First-principles data

C replacing O, plus added F, near the interface of an amorphous Al2O3 layer on amorphous InGaZnO4, distance from interface 1 into the amorphous InGaZnO4: 2.8 Å by HISS (remark: one site in one model; the glass itself may hold the carrier; includes a wider rearrangement of the stack; an unsure charge correction; the same calculation in HSE06 missed its lab check) → Et − Ev (+5/+3), a-InGaZnO4 3.07 eV
Ga on Si's site near the interface of amorphous SiO2 on amorphous InGaZnO4, 5.7 Å into the amorphous SiO2 from interface 1, at a site bonded to 4 O by HSE06 hybrid DFT (remark: one site in one model; this method missed its lab check) → Et − Ev (0/-1), a-InGaZnO4 0.71 eV, energy from the 0/-1 transition level up to the amorphous InGaZnO4 CBM 1.91 eV, Et − Ev (0/-1), a-SiO2 1.47 eV, energy from the 0/-1 transition level up to the amorphous SiO2 CBM 6.01 eV